r2SCAN + spin-orbit coupling run on CsAuSeS2 [C2/c, monoclinic] finished: spin-splitting energy ΔE (VB) = 0.00 meV, linear spin-splitting coefficient for holes = 0.00 eV Å, conduction-electron spin splitting = 0.00 meV, k-linear conduction-band spin-splitting coefficient = 0.00 eV Å
r2SCAN + spin-orbit coupling run on K2TlI3 [Immm] finished: spin-splitting energy ΔE (VB) = 0.00 meV, linear spin-splitting coefficient for holes = 0.00 eV Å, conduction-electron spin splitting = 0.00 meV, k-linear conduction-band spin-splitting coefficient = 0.00 eV Å
r2SCAN + spin-orbit coupling run on Rb2Ca2BiAs [P4mm] finished: spin-splitting energy ΔE (VB) = 0.00 meV, conduction-electron spin splitting = 0.00 meV, k-linear conduction-band spin-splitting coefficient = 0.18 eV Å
r2SCAN + spin-orbit coupling run on C16H18ClN3O [P-1, triclinic] finished: spin-splitting energy ΔE (VB) = 0.00 meV, linear spin-splitting coefficient for holes = 0.00 eV Å, conduction-electron spin splitting = 0.00 meV, k-linear conduction-band spin-splitting coefficient = 0.00 eV Å
r2SCAN + spin-orbit coupling run on C4H8N2O4 [Pbca] finished: spin-splitting energy ΔE (VB) = 0.00 meV, linear spin-splitting coefficient for holes = 0.00 eV Å, conduction-electron spin splitting = 0.00 meV, k-linear conduction-band spin-splitting coefficient = 0.00 eV Å
r2SCAN + spin-orbit coupling run on C7H17Cl3NOTa [P-1, triclinic] finished: spin-splitting energy ΔE (VB) = 0.00 meV, linear spin-splitting coefficient for holes = 0.00 eV Å, conduction-electron spin splitting = 0.00 meV, k-linear conduction-band spin-splitting coefficient = 0.00 eV Å
r2SCAN + spin-orbit coupling run on C22H28Ag2N4O10S2 [P-1, triclinic] finished: spin-splitting energy ΔE (VB) = 0.00 meV, linear spin-splitting coefficient for holes = 0.00 eV Å, conduction-electron spin splitting = 0.00 meV, k-linear conduction-band spin-splitting coefficient = 0.00 eV Å
r2SCAN + spin-orbit coupling run on RbPH [P1] finished: spin-splitting energy ΔE (VB) = 0.00 meV, conduction-electron spin splitting = 1 meV